First-principles data

According to HSE06, a N(Se) center in Mg2SeS (space group R-3m) (remark: further charges may be stable) has an acceptor ionization energy (−/0) of 0.04 eV and a (−/0) thermodynamic transition level below the conduction band edge of 2.85 eV. At the r2SCAN with HSE06 band edges level, a Fe(Mg) center in MgTe2O5 (space group Pbcn) (remark: further charges may be stable) shows a spectral width of the emission at room temperature (e⁻ capture, initial q = +1) of 0.53 eV.